First-principles data

| formula | system | functional | remark | energetically favored charge state across the whole bandgap of monolayer (ML) WSe2 [e] |
|---|---|---|---|---|
| N vacancy near the h-BN/monolayer WSe2 interface | 5.1 Å into the h-BN from interface 1, at a site bonded to 3 B | TASK | one site in one model; shallow levels aren't counted; includes a wider rearrangement of the stack | 1 |